Simulation summary

Compound & Space group & System & Method & Work function φ [eV] \\
\hline
Au1 O1 & C2/c & (001) surface plane, 7.7 Å thick & HSE & 5.90 \\
La2NiGaSi2 & Imm2 & (010) surface, 8.4 Å film & r²SCAN & 3.22 \\
Ag1 Ga2 Pd2 Sc1 & P$\bar{3}$m1 & (10$\bar{1}$0) surface plane, 7.6 Å thick & HSE & 4.52 \\
C1 Si3 Sn1 & Imm2 & (010) surface plane, 5.6 Å thick & r²SCAN & 4.56 \\
Pd13Sn2 & P-1 & (001) surface, 15.4 Å film & HSEsol & 4.87 \\
La6CSb2 & Fm-3m & (111) surface, 11.5 Å film & GGA-PBEsol & 2.91 \\
Ga2 Mn2 Sn1 & - & (0001)-oriented film, slab thickness of about 15 Å, surface indexed in the ordered cell & WC & 4.44 \\
Ge2 Mo1 Si2 W1 & P4/mmm & (110) surface plane, 4.6 Å thick & HSE12s+SOC & 4.50 \\